DFT results

Mg(V0.75Cr0.25)2O4 (space group I4_1/a), disordered solid solution / r2SCAN+U / energy of formation: -2.68 eV/atom
CoSBr (space group Pmmn) / r2SCAN+rVV10 / energy of formation: -0.50 eV/atom
hexagonal CoO / r2SCAN+U / energy of formation: -1.23 eV/atom; vs expt.: CoO (cubic, Fm-3m): formation enthalpy -239.3 kJ/mol (298 K)
Cu2CdSiSe2S2 (space group Pmn2_1), disordered solid solution / r²SCAN / energy of formation: -0.55 eV/atom